Formula	Symmetry	Functional	Remark	ω_max(Γ) [1/cm]
Mn6C	P-31m	PBEsol	without LO-TO splitting	762